crystal, symmetry, functional, result
GaZnLi, Cmcm, r²SCAN, density 5.28 g/cm³; cohesive energy 2.13 eV/atom; states at Fermi level 0.25 per eV per atom
β-Ga2Se3, Cc, HSE06, magnetic moment 0.00 μB/atom
In₂PtI₆, R-3, r2SCAN+rVV10, magnetic moment 0.00 μB/atom
In₂BF₅, Pnnm, "r2SCAN with independent particles and HSE06's gap, at long wavelengths", long-wave birefringence by independent particles 0.089; long-wave refractive index by independent particles 1.82